Computed values

charge-compensated Li-doped tetragonal Hf$_{0.5}$Zr$_{0.5}$O$_{2}$ (P42/nmc) with Li on 6.25% of cation sites and vacancies on 4.69% of O sites, σ = 0, single SQS configuration, Hf$_{15}$Zr$_{15}$Li$_{2}$O$_{61}$
functional: r2SCAN+rVV10
remark: the tetragonal cell is distorted, and is tetragonal only on average; the cell is held, and may deform if free; nearer to cubic than to tetragonal
mean Born effective charge of Li: 1.16 e
mean Born effective charge of Hf: 5.24 e
mean Born effective charge of Zr: 5.35 e
mean Born effective charge of O: -2.64 e